Simulation summary

Within PBEsol, a Gd_In center in alpha-CuInSe2 (site fraction 1/8) is found to have a calculated gap between filled and empty levels of 0.000 eV.